Simulation summary

1. PtSSe (P2_1/m): PBE+D3(BJ) average of the 6 shortest interatomic distances from the Pt site 2.460 Å
2. PtPb3Se2Te2 (Pm): r²SCAN average of the 6 shortest interatomic distances from the Pt site 2.862 Å
3. MoPtS3Se (Pm): r²SCAN+rVV10 average of the 6 shortest interatomic distances from the Pt site 2.432 Å